First-principles data

1. Ba3Ti2SnO9 [Pmm2], +4.5% uniaxial strain along [010]: PBEsol E_strained − E_unstrained 17.07 meV per atom, stress along the uniaxial loading direction (positive for tension) 9.001 GPa
2. Hf2Ta3C5 [R-3m], -2% biaxial strain in the (0001) plane: SevenNet-l3i5 (machine-learned potential) E_strained − E_unstrained 15.08 meV per atom, avg. in-plane stress (+ = tension) -10.51 GPa
3. HfSiO4 [P2], -2.25% uniaxial strain along [010]: PBEsol E_strained − E_unstrained 1.670 meV per atom, stress along the uniaxial loading direction (positive for tension) -1.205 GPa
4. ordered Ge0.5Si0.5O2 [I-4], -1% biaxial strain in the (001) plane: rSCAN (remark: doubtful: it includes the strain energy of another functional's geometry) E_strained − E_unstrained 0.607 meV per atom